{"compound": "ordered InTe0.5Se0.5", "space_group": "P63mc", "method": "vdW-DF2", "remark": "without LO-TO splitting", "highest zone-center phonon [cm⁻¹]": 180}
{"compound": "ordered In0.4Al0.6As", "space_group": "Cm", "method": "PET-MAD-S 1.6 (machine-learned potential)", "remark": "without LO-TO splitting", "highest zone-center phonon [cm⁻¹]": 361}
{"compound": "Nb3CN2", "space_group": "P-62m", "method": "PET-OMAD-S (machine-learned potential)", "remark": "without LO-TO splitting", "highest zone-center phonon [cm⁻¹]": 606}
{"compound": "InCu3O2", "space_group": "Cmce", "method": "PBEsol", "remark": "without LO-TO splitting", "highest zone-center phonon [cm⁻¹]": 630}